Calculated properties

Mo3N4Ta (space group R-3m), 12 GPa by WC => mean density of states in a window of roughly ±0.2 eV centred on EF 0.636 states/eV per atom
TlInS3 (space group R3m), +1% biaxial strain in the (0001) plane by MACE-MPA-0+D3(BJ) (machine-learned potential) => E_strained − E_unstrained 1.607 meV per atom, mean in-plane stress (negative in compression) 1.141 GPa
SnGe3Se4, sheet, -0.8% biaxial strain in its plane by PBE => average nearest-neighbor distance 2.583 Å, thickness d from the bottommost to the topmost atom 2.792 Å, smallest first-neighbour distance of selenium 2.532 Å, d_max from Se to its first coordination shell 3.057 Å
MoNb3O8 (space group Cmmm), biaxial ε∥ = -3%, (100) plane by PBEsol (remark: doubtful: it relaxed to a cell whose proportions differ from the given one's by over 8%) => net magnetic moment μ 0.1 μ_B/atom
GaInN3Sc (space group Imm2), biaxial ε∥ = -2.4%, (001) plane by PBEsol => calculated minimum vertical band gap 1.386 eV
CuTa (space group R-3m) by LDA+SOC => mean density of states in a window of roughly ±0.2 eV centred on EF 0.828 states/eV per atom
Li2NbO6Ta (space group R3), +2.4% [0001] uniaxial strain by PBEsol => cell parameter a 5.101 Å, c 14.12 Å, density ρ 6.009 g/cm3, average nearest-neighbor distance 1.929 Å, smallest first-neighbour distance of tantalum 1.904 Å, d_max from Ta to its first coordination shell 2.098 Å
La3Si2 (space group P4/mbm), -1.6% biaxial strain in the (001) plane by SCAN => mean density of states in a window of roughly ±0.2 eV centred on EF 0.978 states/eV per atom
As2CaGaLi (space group P3m1) by PBEsol (remark: doubtful) => elastic stiffness coefficient c44 34.47 GPa, Poisson's ratio (Voigt–Reuss–Hill average) 0.243, longitudinal wave velocity of the polycrystalline aggregate 4.696 km/s, transverse wave speed cT in a polycrystalline solid 2.735 km/s, Debye temperature derived from elastic moduli 328.2 K
Al2AsP (space group Cm), 3 GPa by PBE0 => calculated minimum vertical band gap 3.086 eV
rock-salt VN (space group Fm-3m) by SevenNet-l3i5 (machine-learned potential) => longitudinal wave velocity of the polycrystalline aggregate 7.860 km/s, transverse wave speed cT in a polycrystalline solid 2.562 km/s, Debye temperature derived from elastic moduli 421.0 K; vs lab value: Debye temperature = 420 K (B1, calorimetric, computed per mole of metal atoms only, low-temperature specific heat)
Ru7Co (space group Amm2) by GFN1-xTB (tight binding) => Voigt–Reuss–Hill shear modulus 121.6 GPa, isotropic Young's modulus in the Voigt–Reuss–Hill (VRH) scheme 307.6 GPa
Si2WZr (space group Pmmm), 3 GPa by r2SCAN => d_max from Si to its first coordination shell 3.015 Å, relative change in volume ΔV/V0 -1.774 %
HfO10Y4Zr (space group Amm2) by PBE => harmonic mean of the directional hole effective masses 1.683 m_e
CdMg3S3Se (space group P3m1) by PET-MAD-S 1.6+D3(BJ) (machine-learned potential) (remark: without LO-TO splitting) => highest phonon wavenumber at q = 0 (without LO–TO splitting) 401 cm⁻¹
N2TaW (space group Pmm2), biaxial ε∥ = +1.5%, (100) plane by PBE => cell parameter a 2.867 Å, cell length b 2.956 Å, c 5.118 Å, density ρ 15.04 g/cm3, average nearest-neighbor distance 2.226 Å, smallest first-neighbour distance of tungsten 2.221 Å